Simulation summary

r2SCAN+SOC predicts that Y8C2Bi3Sb (Amm2) (remark: doubtful: it includes the strain energy of another functional's geometry) has an energy of mixing from Y4CSb2 and Y4CBi2 in the I4/mmm structure of 0.928 meV/atom.